DFT results

GGA-PBEsol gives gamma-titanium monoaluminide a DOS near E_F (about ±0.2 eV) of 0.898 states/eV per atom, an average v_F of 3.723 10⁵ m/s, a Drude ħω_p (rms average over x, y and z) of 4.926 eV, a ħω_p,ab of 5.097 eV, a bare c-axis plasma frequency ω_p,c of 4.566 eV and a product of resistivity and electron mean free path, averaged over directions of 8.636 10⁻¹⁶ Ω m².